Calculated properties

intermediate in the aqueous oxidation of the Ge-Si bond of Ge(OH)-Si at a corner of a ten-atom cage cut from silicon and capped with H, as on a (111) face, with Si elsewhere (a cluster model of SiGe) by HO2⁻, 3 further explicit waters, etchant at 1 mol/L, multistep oxidation; at this point: with the bond whole by ωB97M-V/SMD//B3LYP-D4 → Wiberg index of the scissile Ge–Si bond to the leaving group 0.89, central Ge atomic charge (IAO) 0.25 e, charge of the departing Si atom in the intrinsic atomic orbital basis 0.58 e
intermediate in the aqueous oxidation of the Ge-Si bond of GeH(SiH3)(OH)-SiH3 (a cluster model of SiGe) by peracetic acid with HF, 3 further explicit waters, etchant at 1 mol/L, its parts already together, multistep oxidation; at this point: with the bond whole by ωB97M-V/SMD//B3LYP-D4 → Wiberg index of the scissile Ge–Si bond to the leaving group 0.87, central Ge atomic charge (IAO) 0.37 e, charge of the departing Si atom in the intrinsic atomic orbital basis 0.60 e